DFT results

crystal & symmetry & case & functional & remark & result \\
\hline
beta-silicon nitride & P6$_3$/m & point defect $\mathrm{C_{i}}$, charge +4, atom: N with 1 C at 1.33 Å and 2 Si at 1.77 Å, 1.3 Å from the defect & r2SCAN ΔSCF & such values missed their lab check; less sure, as charge may have moved towards the hole & N 1s BE shift referenced to the same crystallographic site in the pristine host 4.17 eV; N 1s core-level shift with respect to the site-averaged pristine bulk value 4.27 eV; screening contribution to the N 1s binding-energy shift with respect to the corresponding site in the pristine crystal -0.25 eV \\
gas-phase SiOBr fragmenting into SiO and atomic bromine & - & - & PBE0-D3(BJ)//ωB97X-D3(BJ) & not checked against measurements & bond dissociation energy at 0 K 1.46 eV \\
wurtzite AlN with P on 4.17% of the anion sites & - & stress-free, Al48P2N46 cell & HSE06 & the same calculation in r2SCAN+rVV10 missed its lab check & ε$_∞$,⊥ 4.32; extraordinary component of the high-frequency dielectric tensor, E ∥ c 4.57 \\
the reaction CH3C(O)CC(CH3)O* → CH3CCC(CH3)O* + O* on Mo(110) & - & - & rev-vdW-DF2 & this method missed its lab check & energy barrier for the surface reaction from the adsorbed initial state 0.30 eV \\
gaseous SnCl2(AsH3) & - & name: (arsine)dichlorotin & binary-encounter-Bethe (BEB) theory on Hartree-Fock orbitals with an ωB97M-V threshold & not checked against measurements & total ionization cross section at an incident electron energy of 70 eV 15.3 Å²; total ionization cross section at an incident electron energy of 100 eV 14.3 Å²; total ionization cross section at an incident electron energy of 200 eV 10.6 Å²; total ionization cross section at an incident electron energy of 500 eV 5.93 Å²; total ionization cross section at an incident electron energy of 1000 eV 3.51 Å² \\
gas-phase reaction Co(MeCp)(C2H4)2 + H2 → CoH(C2H4)2 + MeCpH & - & - & r2SCAN-D4//PBE0-D3(BJ) & not checked against measurements; a ground state's spin is unsure & enthalpy of reaction at 298 K 184.7 kJ mol⁻¹ \\
a-SiO$_2$ with a surface OH coverage of 4.1 per nm² & - & reaction O-H* + HfCl4 → O-HfCl3* + HCl at a full inhibitor layer of butyl(dimethylamino)dimethylsilane (bound by SiMe2(nBu)(NMe2) + H* → SiC6H15* + C2H7N; 2.1 per nm²), less one molecule per cell,, 1.45 nm² supercell & r2SCAN+rVV10 & not checked against measurements; one patch of a glass that a learned potential made; the slab has a lower form & transition-state level, with the zero of energy at the separated reactants -0.35 eV; reaction barrier from the adsorbed state 0.58 eV; transition-state energy difference between the inhibited and uninhibited surfaces (inhibited − uninhibited, each at its best site) 0.38 eV; reaction energy from the separated reactants to the adsorbed products -0.67 eV; reaction energy between isolated reactants and isolated products -0.32 eV \\
the gas-phase dissociation Ge(OAc)2 → Ge(OAc) + OAc & - & - & r2SCAN-D4//ωB97X-D3(BJ) & not checked against measurements & bond dissociation energy at 0 K 3.85 eV \\